formula, symmetry, case, method, result
Sc2IrPt, P4/mmm, "(102) surface, ending in Sc2IrPt over Sc2IrPt", r2SCAN, direction-averaged surface stress (tensile positive) 2.6 N/m
Dy2OS2, Pnma, "interstitial Dy, in the growth that favours it most", r2SCAN with HSE06 band edges, ΔHf (EF = E_VBM + Eg/2) 1.92 eV
MoZrP(0001), P-62m, "top layer Mo3P2, then Zr3P", r2SCAN, WF 4.12 eV
Pd9Mn7, I4/mmm, "V_Mn⁰ defect, lattice site 2a (0 0 0), μ_Mn at the Mn-rich limit", r2SCAN, formation energy 2.24 eV